Calculated properties

r2SCAN+rVV10 with HSE06 band edges run on BN(0001) [P63/mmc]/BaTe(100) [Fm-3m] interface finished: valence band offset ΔEv (positive if lower in BaTe) = -2.52 eV, conduction band offset ΔEc (positive if lower in BaTe) = 0.950 eV
r2SCAN+rVV10 with HSE06 band edges run on I41/a CaMoO4(112) on Fd-3m Si(111), fit 2 finished: valence band offset ΔEv (positive if lower in Si) = -4.07 eV, conduction band offset ΔEc (positive if lower in Si) = -0.363 eV
r2SCAN+rVV10 with HSE06 band edges run on P-43m Cu3NbSe4(110) on P21/c La2Si2O7(011) finished: valence band offset ΔEv (positive if lower in La2Si2O7) = 1.30 eV, conduction band offset ΔEc (positive if lower in La2Si2O7) = -3.50 eV
r2SCAN+rVV10 with HSE06 band edges run on F-43m AlAs(110) on Pm-3m SrTiO3(110) finished: valence band offset ΔEv (positive if lower in SrTiO3) = 3.17 eV, conduction band offset ΔEc (positive if lower in SrTiO3) = 1.81 eV
r2SCAN+rVV10 with HSE06 band edges run on Ta2O5(100) [C2/c]/Ba3V2O8(0001) [R-3m] interface finished: valence band offset ΔEv (positive if lower in Ba3V2O8) = -0.712 eV, conduction band offset ΔEc (positive if lower in Ba3V2O8) = -1.37 eV
r2SCAN+rVV10 with HSE06 band edges run on P-42m AgIn5Se8(001) on F-43m GaAs(110) finished: valence band offset ΔEv (positive if lower in GaAs) = -0.293 eV, conduction band offset ΔEc (positive if lower in GaAs) = -0.418 eV
r2SCAN+rVV10 with HSE06 band edges run on Nb2O5(111) [C2/c]/Zn3Mo2O9(10-2) [P21/m] interface finished: valence band offset ΔEv (positive if lower in Zn3Mo2O9) = -0.811 eV, conduction band offset ΔEc (positive if lower in Zn3Mo2O9) = -1.11 eV
r2SCAN+rVV10 with HSE06 band edges run on P21/c ZnAs2(100) on I-42d MgGeP2(100) finished: valence band offset ΔEv (positive if lower in MgGeP2) = 0.541 eV, conduction band offset ΔEc (positive if lower in MgGeP2) = -0.664 eV
r2SCAN+rVV10 with HSE06 band edges run on HfS3(001) [P21/m]/Ca4Sb2O(001) [I4/mmm] interface finished: valence band offset ΔEv (positive if lower in Ca4Sb2O) = -1.52 eV, conduction band offset ΔEc (positive if lower in Ca4Sb2O) = -0.950 eV
r2SCAN+rVV10 with HSE06 band edges run on P-3m1 Rb2PtC2(10-10) on C2/c BiVO4(010) finished: valence band offset ΔEv (positive if lower in BiVO4) = 3.03 eV, conduction band offset ΔEc (positive if lower in BiVO4) = 1.38 eV
r2SCAN+rVV10 with HSE06 band edges run on Fm-3m Cs2PbCl6(111) on P63/mmc BN(0001) finished: valence band offset ΔEv (positive if lower in BN) = -1.12 eV, conduction band offset ΔEc (positive if lower in BN) = -4.22 eV
r2SCAN+rVV10 with HSE06 band edges run on Na4OI2(001) [I4/mmm]/Si(110) [Fd-3m] interface, fit 3 finished: valence band offset ΔEv (positive if lower in Si) = -0.675 eV, conduction band offset ΔEc (positive if lower in Si) = 1.93 eV
r2SCAN+rVV10 with HSE06 band edges run on SrMg2As2(10-11) [P-3m1]/Cu2CdSiSe4(010) [Pmn21] interface finished: valence band offset ΔEv (positive if lower in Cu2CdSiSe4) = 0.897 eV, conduction band offset ΔEc (positive if lower in Cu2CdSiSe4) = 1.18 eV
r2SCAN+rVV10 with HSE06 band edges run on ZnO(10-10) [P63mc]/Mg2SiO4(101) [Pnma] interface finished: valence band offset ΔEv (positive if lower in Mg2SiO4) = 0.602 eV, conduction band offset ΔEc (positive if lower in Mg2SiO4) = -3.66 eV
r2SCAN+rVV10 with HSE06 band edges run on ZrSiO4(100) [I41/amd]/Al4C3(0001) [R-3m] interface finished: valence band offset ΔEv (positive if lower in Al4C3) = -4.84 eV, conduction band offset ΔEc (positive if lower in Al4C3) = -0.496 eV
r2SCAN+rVV10 with HSE06 band edges run on RbN3(100) [I4/mcm]/TiO2(110) [P42/mnm] interface, fit 3 finished: valence band offset ΔEv (positive if lower in TiO2) = 0.126 eV, conduction band offset ΔEc (positive if lower in TiO2) = 2.31 eV
r2SCAN+rVV10 with HSE06 band edges run on P4/nmm BiOBr(001) on Fm-3m LiF(100) finished: valence band offset ΔEv (positive if lower in LiF) = 1.76 eV, conduction band offset ΔEc (positive if lower in LiF) = -7.29 eV
r2SCAN+rVV10 with HSE06 band edges run on MgO(100) [Fm-3m]/KAs(001) [P212121] interface finished: valence band offset ΔEv (positive if lower in KAs) = -3.25 eV, conduction band offset ΔEc (positive if lower in KAs) = 2.10 eV
r2SCAN+rVV10 with HSE06 band edges run on Cu3VS4(100) [P-43m]/MoO3(100) [Pnma] interface finished: valence band offset ΔEv (positive if lower in MoO3) = 2.44 eV, conduction band offset ΔEc (positive if lower in MoO3) = 1.24 eV
r2SCAN+rVV10 with HSE06 band edges run on ZnS(10-10) [P63mc] [4H polytype]/Bi2OS2(001) [P4/nmm] interface finished: valence band offset ΔEv (positive if lower in Bi2OS2) = -0.828 eV, conduction band offset ΔEc (positive if lower in Bi2OS2) = 1.67 eV
r2SCAN+rVV10 with HSE06 band edges run on Ca2GeO4(101) [Pnma]/Y2GeO5(10-1) [C2/c] interface finished: valence band offset ΔEv (positive if lower in Y2GeO5) = -0.719 eV, conduction band offset ΔEc (positive if lower in Y2GeO5) = -1.13 eV
r2SCAN+rVV10 with HSE06 band edges run on Fddd Sc2S3(001) on P42/nmc HgI2(001) finished: valence band offset ΔEv (positive if lower in HgI2) = 0.576 eV, conduction band offset ΔEc (positive if lower in HgI2) = 0.738 eV
r2SCAN+rVV10 with HSE06 band edges run on I4122 CdAs2(110) on Fm-3m SnTe(100), fit 2 finished: valence band offset ΔEv (positive if lower in SnTe) = -0.748 eV, conduction band offset ΔEc (positive if lower in SnTe) = -0.0930 eV
r2SCAN+rVV10 with HSE06 band edges run on SrCl2(110) [Fm-3m]/TeO2(110) [P41212] interface finished: valence band offset ΔEv (positive if lower in TeO2) = -0.457 eV, conduction band offset ΔEc (positive if lower in TeO2) = 2.07 eV